DFT results

1. MnNi₂Pt (P4/mmm): DFT (r2SCAN) ε_2^inter(0.5 eV) 15, ε_2^inter(0.75 eV) 33, ε_2^inter(1 eV) 32, ε_2^inter(1.25 eV) 29, ε_2^inter(1.5 eV) 25, ε_2^inter(2 eV) 25